{"compound": "CuAu-I GaAlAs2", "method": "HSE06", "κ_L along the highest-κ_L direction (BTE, HSE06, 300 K) [W/m·K]": 44.98}